| compound | space group | case | theory | remark | result |
|---|---|---|---|---|---|
| hydroxylated m-ZrO2(-111) surface bearing 2.3 terminal and 2.3 bridging OH plus 2.3 H2O per nm² | - | reaction O-H* + Sn(NMe2)4 → O-Sn(NMe2)3* + HNMe2 (first ligand exchange), slab model with a 1.33 nm² lateral cell | r²SCAN+rVV10 | - | Bader charge of the reacting H atom at the transition state 0.57 e; Bader charge of the reacting Sn atom at the transition state 2.24 e; Bader charge of the reacting N atom at the transition state -1.18 e |
| Mo3Si | Pm-3n | dissolved Pt, rich limits set by the pure elements or spontaneous vacancies, ignoring other compounds | r²SCAN | not checked against measurements; a lower, disordered structure isn't counted; this route is in doubt | equilibrium interstitial diffusion activation energy Q in the Mo-rich limit, measured from its lowest-energy site 7.67 eV; equilibrium interstitial diffusion activation energy Q in the Si-rich limit, measured from its lowest-energy site 6.36 eV |